Q: What does HSE06 hybrid DFT give for aluminum-site hafnium next to oxygen-site nitrogen in alpha-Al2O3 (energetically preferred configuration in each charge state) (remark: the supercell may bias an open shell's anisotropy; not checked against measurements)?
A: The slope of the formation energy with tensile biaxial strain in the (001) plane (charge +1, Fermi level at the valence band top) is -256 meV/%, the slope of the formation energy with tensile strain under uniaxial stress along [100] (charge +1, Fermi level at the valence band top, minimum over orientations) is -108 meV/% and the slope of the formation energy with tensile strain under uniaxial stress along [100] (charge +1, Fermi level at the valence band top, maximum over orientations) is -81 meV/%.

Q: What does TASK on r2SCAN geometries give for crystalline InGaZnO4 (R3m) containing 7.7×10²⁰ cm⁻³ of substitutional Sc on 6.25% of the Ga positions (gallium and zinc occupying different crystal layers, neutral dopant superlattice, r2SCAN cell parameters of the undoped host, SOC excluded) (remark: not checked against measurements)?
A: The band velocity relative to the undoped band's (corrected for the array's band folding, conduction band, at the level that one electron per dopant would reach) is 0.98, the spectral weight kept by the unfolded band (conduction band, at the level that one electron per dopant would reach) is 98 %, the share of the band on Sc (conduction band, at the level that one electron per dopant would reach) is 0.3 % and the share of the band on the replaced atom before doping (conduction band, at the level that one electron per dopant would reach) is 1.1 %.